Computed values

HSE06 hybrid DFT run on alpha-alumina in #167, point defect Ir_Al, charge +3, spin 3/2, about C3 symmetry, nucleus: O with 4 Al at 1.78 to 1.99 Å, 3.79 Å from the atom with the most spin, mean of 3 alike finished: Fermi contact hyperfine coupling a_iso of ¹⁷O = -0.93 MHz, ¹⁷O anisotropic HFCC A_aniso (A∥ = A_iso + 2A_aniso) = -0.65 MHz, e²qQ/h for ¹⁷O = 2.23 MHz, EFG asymmetry parameter η = 0.49, integrated spin magnetization in the atom's Voronoi volume = 0.009 electrons, p-orbital spin population in the atom's PAW sphere = 0.008 electrons
PBEsol ΔSCF on r2SCAN+rVV10 geometries run on α-cristobalite SiO2(101) with 4.9 single silanols per nm², C atom (in CHNiO2; bonded to H, 2 O and Ni) of the adsorbed product of the step O-Ni(C5H5)* + HCOOH → O-Ni(O2CH)* + CpH (earlier: NiCp2 binds at O-H and loses Cp as CpH), coverage 0.61 per nm² (remark: not checked against measurements; the product may have lower forms; less sure, as electrons probably drifted into a level that the hole pulls down) finished: C 1s core-level shift relative to C bonded to H and 2 O in gas-phase HCOOH = -1.44 eV
r2SCAN meta-GGA run on bixbyite indium oxide in #206, Mo_In–Oᵢ center, charge 0, C1 symmetry, atom: the defect's O, with 1 Mo, 2 In and 4 O as neighbours finished: Einstein frequency along the stiffest axis (all other atoms fixed) = 711 cm^-1, Einstein wavenumber along the intermediate principal axis (all other atoms fixed) = 517 cm^-1, Einstein wavenumber along the softest principal axis (all other atoms fixed) = 268 cm^-1
rev-vdW-DF2 run on I elimination, SiI₃OCH(CH₂N(CH₃)₂)(CH₃)* → SiI₂OCH(CH₂N(CH₃)₂)(CH₃)* + I*, on Ni/Si-terminated NiSi(010) (b < a < c axis convention) (remark: it probably has a faster way to split) finished: Si-I bond length in the transition state (breaking bond) = 2.76 Å, imaginary frequency of the transition state (magnitude, rigid slab) = 40 cm^-1, net Bader charge of the adsorbate at the transition state = -0.35 e, ΔZPE‡ (forward) = -0.02 eV
harmonic transition-state theory on RPBE//rev-vdW-DF2 run on HCOOH(ads) → HCOO(ads) + H(ads) on Mo(110) at an O precoverage of 6.2 nm⁻², periodic surface cell of 1.12 square nanometres (remark: the barrier may be too high, as the path starts above the reactants' lowest state; any barrier to entering the layer is left out) finished: log10 of the reactive sticking coefficient at 300 °C, neglecting site blocking by the layer = -3.7
LAK on r2SCAN geometries run on a-InGaZnO (In:Ga:Zn = 10:1:1), O atom (bonded to 3 In and 1 Ga; to 2 In and 1 Ga without the defect; 3.03 Å from the defect) at interstitial H (charge +1; as a hydroxyl; nearest metals Ga at 2.4 Å, In at 2.6 Å, In at 2.8 Å, In at 2.9 Å and Zn at 3.2 Å) (remark: such values missed their lab check; a learned potential made the glass; includes a lasting rearrangement of the glass) finished: ¹⁷O quadrupole coupling C_Q (eQV_zz/h) = 2.04 MHz
a mean-field microkinetic model on optB88-vdW//rev-vdW-DF2 (worse than guessing on published processes) run on thermal ALD of TaN on N-terminated ε-TaN(101̄1) from TaBr₅, then (CH₃)₂NNH₂, doses: 10 Pa for 2 s then 100 Pa for 10 s, with 5 s purges (remark: this model missed its lab check; the model lacks some of a nitride's states, so a lack of growth may be false; no growth of TaN, with solid C favoured; that may be false, as this functional puts deposition too far uphill) finished: net N atom uptake per ALD cycle at 200 °C = 0.00 atoms/nm², net Ta atom uptake per ALD cycle at 200 °C = 0.00 atoms/nm², net N atom uptake per ALD cycle at 300 °C = 0.00 atoms/nm², net Ta atom uptake per ALD cycle at 300 °C = 0.00 atoms/nm², net N atom uptake per ALD cycle at 400 °C = 0.00 atoms/nm², net Ta atom uptake per ALD cycle at 400 °C = 0.00 atoms/nm²
HSE06 on r2SCAN geometries run on silicon carbide in #186, cleavage along the (112̄0) plane, 4H crystal, fracture plane between layers originally 1.54 Å apart, Si and C surface atoms on each half (remark: not checked against measurements) finished: relaxed cleavage energy (sum over both faces, 1×1 cell) = 6.13 J/m^2
r2SCAN meta-GGA run on a-InGaZnO (In:Ga:Zn = 1:1:4), Zn atom (bonded to 4 O at 1.96 to 2.10 Å), melt-quench model no. 6, without defects (remark: such values missed their lab check; a learned potential made the glass) finished: C_Q(⁶⁷Zn) = 17.6 MHz, EFG asymmetry parameter η = 0.47
transition-state theory on rev-vdW-DF2//r2SCAN+rVV10 run on slab of Si(111) whose top-layer atoms are each capped with one H, etch step Br2(g) → Br (on a further Si) + Br (on a further Si), with the surface's Si-Si parted, and Si-H formed (the first reaction of Br2 near the Ge-Si back bond of (*Si)GeBr3), lateral cell size: 1.15 nm² (remark: r2SCAN+rVV10 missed its lab check on barriers; another bond may react more easily) finished: common logarithm of the rate in s⁻¹ per empty site for crossing the barrier from the gas at 1 Torr and 25 °C = -3.9, common logarithm of the rate in s⁻¹ per empty site for crossing the barrier from the gas at 1 Torr and 250 °C = -1.5, common logarithm of the rate in s⁻¹ per empty site for crossing the barrier from the gas at 1 Torr and 600 °C = -0.1, common logarithm of the rate coefficient in s⁻¹ for crossing the barrier from the adsorbed state at 25 °C = -0.4, common logarithm of the rate coefficient in s⁻¹ for crossing the barrier from the adsorbed state at 250 °C = 4.9, common logarithm of the rate coefficient in s⁻¹ for crossing the barrier from the adsorbed state at 600 °C = 7.6
transition-state theory on PBEsol run on one adsorbed S atom on an Zr(0001) substrate (remark: the same calculation in r2SCAN+rVV10 missed its lab check on barriers; the prefactor is assumed, and may be tenfold off; only a scale, as the barrier is under 3 kT) finished: Γ_hop per path in the easiest direction at 250 °C = 7.3e+11 s⁻¹, Γ_hop per path in the easiest direction at 400 °C = 1.7e+12 s⁻¹
CCSD(T)//ωB97X-D3(BJ) run on gas-phase conversion of MoHCl₄ to MoH₂Cl₃ via protonolysis by H₂ with release of HCl (remark: the same calculation in ωB97M-V missed its lab check on activation energies; a lower saddle may exist; its basis overbinds saddles with such heavy atoms, so the barrier is probably too low) finished: activation enthalpy at 298 K relative to the separated reactants on the doublet surface = 90.0 kJ/mol
RPBE//rev-vdW-DF2 run on dissociation of adsorbed PH₃ into adsorbed PH₂ and H on the Co/Si-terminated CoSi₂(110) surface (remark: not checked against measurements) finished: ΔE_r (each adsorbed species calculated separately) = 0.04 eV
HSE06 hybrid DFT run on an Al vacancy near the interface of pseudomorphic Al0.5Ga0.5N on GaN(0001), 6.0 Å into the Al0.5Ga0.5N from interface 2, the N face, (000-1), of GaN against Al0.5Ga0.5N, at a site bonded to 4 N (remark: one site in one model) finished: net spin magnetic moment in charge state -2 = 1 μB, d_min(N–N) across the vacancy, q = -2 = 3.51 Å, Hirshfeld spin population of the most spin-polarized atom, N, charge state -2 = 0.74 μB
PBE0-D3(BJ)/SMD//B3LYP-D4 run on NH₃-assisted hydrolysis of the Si–N bond in the silicon nitride cluster model Si(NH₂)(OH)₂-N(SiH₃)₂ in aqueous solution, with 3 extra explicit water molecules and 1 M etchant, via an associative route (remark: this method missed its lab check; the change with temperature is unreliable; ωB97M-V's Si-N barriers are far below those from measured etch rates) finished: log10 of the pseudo-first-order Eyring rate constant per bond in s⁻¹ at 80 °C and 1 mol/L etchant = 2.5
r2SCAN meta-GGA run on Co on the Al site at the coincidence interface between RuAl(110) and Ta-terminated TaN(0001) in the WC structure, on the most loosely packed Al site, 1.51 nm²/solute, 6:10 matched surface cells, rotated 24.7°, TaN strained by 1.6%/-0.5% (remark: not checked against measurements; an idealized interface, with no sites tried inside the TaN) finished: segregation energy relative to a substitutional site in bulk RuAl (negative = favorable segregation) = -0.16 eV